Simulation summary

Compound & Space group & Case & experiment & Theory & Remark & Result \\
\hline
tetragonal HfTa₃C₄ & No. 139 & niobium on the tantalum site (site 1 of 2), 1 in every 12 substituted & - & r2SCAN+SOC & doubtful: it includes the strain energy of another functional's geometry & ΔE_sub 0.06 eV \\
NaAgC2 & P4/mmm & - & - & TASK & - & electron effective mass 0.39 m0 \\
LaRu2Sb2 & Cmme & - & - & r²SCAN & - & lattice parameter a 6.460 Å; lattice constant b 6.463 Å; c-axis length 10.37 Å \\
orthorhombic La₂YAg₆Al₆ & No. 69 & - & - & HSE & - & V/N 21.2 Å3/atom \\
orthorhombic Fe₂Ni₃Al₃ & No. 38 & - & - & r²SCAN & doubtful & Hill shear modulus 87.37 GPa; VRH-averaged elastic modulus E 223.7 GPa; highest Gamma-point phonon wavenumber of the calculated cell 384.9 cm^-1; orbital moment m_orb of the most strongly magnetic element 0.034 Bohr magnetons; Poisson's ratio (Hill) 0.280; longitudinal acoustic velocity (polycrystalline average) 6.635 km s⁻¹ \\
tetragonal CuGaAl & No. 129 & neutral gallium vacancy, 24-atom supercell & - & PBEsol+D3(BJ) & - & N(E) within ~0.4 eV of E_F 0.338 states/eV per atom \\
tetragonal Au₆AgIn₂ & No. 136 & - & - & r²SCAN & - & N(E) within ~0.4 eV of E_F 0.259 states/eV per atom \\
triclinic CrGe₂F₆ & No. 2 & neutral fluorine vacancy (site 2 of 3), 36-atom supercell & - & LDA & - & net μ_spin per cell 15 Bohr magnetons; maximum atom-resolved spin moment 3.951 Bohr magnetons \\
SrPbSe2 & R-3m & - & - & SevenNet-0 (machine-learned potential) & - & softest optical mode frequency at q = 0 (negative if unstable) 39.68 cm^-1 \\
tetragonal AlSb & No. 136 & - & AlSb (F-43m): density 4218 kg/m³ (298 K) & HSE & - & lattice parameter a 7.521 Å; c-axis length 4.373 Å; ρ 3.995 g cm⁻³; mean nearest-neighbor separation 2.659 Å; average distance from Sb to its 4 nearest neighbors 2.675 Å \\
orthorhombic Co₄PdNi & No. 38 & (110) slab, 5.4 Å thin film & - & HSE & doubtful: the cells may be in different spin or electronic states, so their differences needn't come from the stated change & N(E) within ~0.2 eV of E_F 0.220 states/eV per atom; spin polarization near the Fermi level -5.46 %; maximum atom-resolved spin moment 2.325 Bohr magnetons \\
Ta2Co & I4/mcm & Mo substituting for Co, 1 in 8 & - & GGA-PBEsol & - & ΔE_sub 2.20 eV \\
monoclinic Rb₂SiS₃ & No. 12 & tin on the silicon site, 1 in every 6 substituted & - & HSE & - & calculated widest gap in the density of states around E_F 3.611 eV; calculated HOMO-LUMO energy gap ΔE_HL 3.611 eV \\
orthorhombic Hf₂N₂Se & No. 71 & - & - & HSE & - & lattice parameter a 3.576 Å; lattice constant b 4.113 Å; c-axis length 11.91 Å \\
rhombohedral KIrF₆ & No. 166 & (112̄0) slab, 7.6 Å thin film & - & r2SCAN+rVV10 & doubtful: it includes the strain energy of another functional's geometry & surface energy 0.18 J/m2 \\
rhombohedral Cu₃Al₄ & No. 160 & (112̄0) slab, 6.8 Å thin film & - & r²SCAN & doubtful & N(E) within ~0.2 eV of E_F 0.426 states/eV per atom \\